compound & space group & case & method & remark & result \\
\hline
zinc-blende Si$_{0.5}$Ge$_{0.5}$ & No. 216 & Cd$_{\mathrm{Si}}$, an ordered alloy, charge -1, spin 1/2, about Cs symmetry, nucleus: Si with 4 Ge at 2.38 to 2.41 Å, 6.24 Å from the atom with the most spin & r2SCAN on HSE06 geometries & sensitive to the k-mesh & net spin within the atom's Voronoi cell 0.021 electrons \\
Si(100)-2×1 saturated with one NH$_{2}$ and one H per dimer (NH$_{2}$ groups aligned on one side of the row) & - & band of the rock of NH2 bonded to Hf and Si (mixed with the twist of NH2 bonded to Hf and Si; one mode per cell) at the reacting site after the step N-H* + Hf(NEtMe)4 → N-Hf(NEtMe)3* + HNEtMe, supercell cross-section 1.2 nm² & DFT (PBEsol) & not checked against measurements; the product may have lower forms & per-cell infrared absorption intensity for light polarized normal to the surface 1.2 km/mol \\
amorphous gallium zinc oxide (2:1 Ga:Zn) with one O replaced by N & - & in place of an O atom that had two Ga neighbors at 1.82 and 1.95 Å and one Zn neighbor at 1.98 Å & HISS & a learned potential made the glass; not checked against measurements, and a related check on crystals missed; one site in one model & (+/−) transition level below the conduction band 1.36 eV; (+/−) transition level above the valence band 2.76 eV \\
pristine ($\bar{1}$11) facet of m-ZrO$_{2}$ & - & W atom (bonded to 6 C) of intact adsorbed W(CO)6, surface concentration Γ = 0.75 nm⁻² & r2SCAN+rVV10 & - & min. W-C bond distance 1.98 Å; longest W–C bond length 2.22 Å; height h above the top non-H atom of the adsorbate-free slab 2.8 Å \\
a-InGaZnO (In:Ga:Zn = 3:2:1) & - & O atom (neighbours Ga at 1.88 Å (which has 4 O), In at 2.14 Å (6 O), In at 2.23 Å (5 O), Ga at 2.24 Å (5 O)), defect-free, melt-quenched sample 2, broadened by 1 eV, energy scale aligned to the experimental peak of ZnO & r2SCAN with a full core hole & not checked against measurements; a learned potential made the glass & σ$_{peak}$ (O K-edge absorption, 1st of 3 peaks) 1.35 Mb; σ$_{peak}$ (O K-edge, 2nd of 3 peaks) 0.80 Mb; peak absorption cross section σ$_{peak}$ at the oxygen K edge (3rd peak out of 3) 0.43 Mb \\
a-InGaZnO (In:Ga:Zn = 10:1:1) & - & O atom (bonded to 2 In and 1 Ga; 3.40 Å from the defect) at an O vacancy (charge +2; the missing O was bonded to 2 In and 1 Zn; nearest metals Zn at 1.7 Å, In at 2.5 Å, In at 2.6 Å, In at 3.4 Å and In at 3.5 Å) & HSE06 on r2SCAN geometries & such values missed their lab check; a learned potential made the glass & nuclear quadrupole coupling constant C_Q of ¹⁷O 4.79 MHz \\
one oxygen atom introduced into the amorphous Ru$_{46}$W$_{28}$N$_{26}$ structure & - & mean of the supercells, without zero-point correction & PBEsol on rescaled r2SCAN geometries & not checked against measurements; the glass itself settled at a site, which makes this unsure; a most stable site has a host atom moved to another place, and a lower one may have been missed; leaves out a cell with no converged saddle; for H in metallic glasses such barriers are mostly above the measured ones; a learned potential made the glass & E$_{a}$ for diffusion 2.24 eV \\
H interstitial in amorphous In-Sn-O (In:Sn = 5:1) & - & simulation cell of 155 atoms, sample ID 6, Fermi level at the conduction band bottom, energies vs. ½H$_{2}$ & HSE06 (relaxed in HSE06) & a learned potential made the glass; not checked against measurements & defect formation energy at the lowest-energy site, q = +1 -1.70 eV; defect formation energy at the lowest-energy site (q = -1, only the hydride counted for q = -1) 1.31 eV \\
a-InGaZnO (In:Ga:Zn = 2:1:3) & - & O atom (bonded to 4 Zn; 3.41 Å from the defect) at an O vacancy holding one H (charge +1; as H on metal; the missing O was bonded to 2 In and 2 Zn; nearest metals Zn at 2.0 Å, In at 2.3 Å, In at 2.3 Å, Zn at 3.0 Å and Zn at 3.1 Å) & LAK on r2SCAN geometries & such values missed their lab check; a learned potential made the glass & nuclear quadrupole coupling constant C_Q of ¹⁷O 2.43 MHz \\
gas-phase dissociation ZrCl3(OEt) → ZrCl2(OEt) + Cl & - & - & CCSD(T)//ωB97X-D3(BJ) & not checked against measurements & bond cleavage energy at 0 K 5.00 eV \\
As vacancy near the interface of Al$_{0.25}$Ga$_{0.75}$As strained in-plane to the GaAs(001) lattice & - & distance from interface 1 into GaAs = 6.4 Å, 4 bonds to Ga & r2SCAN meta-GGA & one site in one model; shallow levels aren't counted; the defect moves or rebonds away from this site & lowest-energy charge state with the Fermi level at the GaAs valence band edge 1 e; favored charge state under n-type-limit conditions, E$_{F}$ = E$_{C}$ of GaAs -3 e \\
V_N carrying 2 extra H atoms near the SiO$_{2}$ interface with the polar faces of Al$_{0.25}$Ga$_{0.75}$N & - & Al$_{0.25}$Ga$_{0.75}$N side of interface 1 with SiO$_{2}$ (Al$_{0.25}$Ga$_{0.75}$N(0001), metal polarity), distance 1.3 Å & HSE06 hybrid DFT & one site in one model; its depth differs with its charge & net spin magnetic moment in charge state -3 0.00 Bohr magnetons \\